First-principles data

* monoclinic palladium telluride (Pd$_{5}$Te) in C2/m: DFT-r2SCAN plasma frequency 3.41 eV, rms Fermi velocity 3.70 ×10⁵ m/s, resistivity times mean free path 16.9 ×10⁻¹⁶ Ω m², lowest plasma frequency 2.85 eV, highest plasma frequency 3.81 eV, resistivity times mean free path along best axis 13.9 ×10⁻¹⁶ Ω m²
* La8RuRhPt2 in P2/m: DFT-r2SCAN plasma frequency 2.49 eV, rms Fermi velocity 3.17 ×10⁵ m/s, resistivity times mean free path 26.8 ×10⁻¹⁶ Ω m², lowest plasma frequency 2.08 eV, highest plasma frequency 3.05 eV, resistivity times mean free path along best axis 18.2 ×10⁻¹⁶ Ω m²